| Formula | Symmetry | Functional | Calculated band gap [eV] |
|---|---|---|---|
| CoNi3Cu2In2 | Fmmm | r2SCAN+rVV10 | 0.00 |
| CdMgSe2 | P21/m, #11 | PBEsol+D3(BJ) | 0.82 |